| formula | symmetry | theory | volume [Å³ per atom] |
|---|---|---|---|
| monoclinic BiY₃O₆ | #6 | r²SCAN+rVV10 | 14.2 |
| triclinic MoWZrO₇ | #1 | r²SCAN+rVV10 | 11.9 |
| orthorhombic GaBiO₃ | #29 | r²SCAN+U+rVV10 | 13.6 |
| hexagonal CoYGe | #189 | DFT-r2SCAN | 18.3 |